Computed values

DD-PBE0 on HSE06 geometries predicts that the Zn–vacancy pair in c-Si (charge -1, spin 1/2, about Cs symmetry, nucleus: Si with 3 Si at 2.36 to 2.39 Å and 1 Zn at 2.78 Å, with the most spin) has a net unpaired spin inside the atomic Voronoi polyhedron of 0.184 electrons. HSE06 predicts that Mn replacing Si in 4H-CSi (4H polytype, charge -2, spin 5/2, on the hexagonal site of Si, about C3v symmetry, nucleus: Si with 4 C at 1.82 to 1.90 Å, 3.08 Å from the atom with the most spin, mean of 9 alike) has a net unpaired spin inside the atomic Voronoi polyhedron of 0.024 electrons, a net s-electron spin within the atom's projector augmented-wave sphere of 0.003 electrons, a p-orbital spin population in the atom's PAW sphere of 0.004 electrons and an atomic d spin population ρd (PAW sphere) of 0.005 electrons.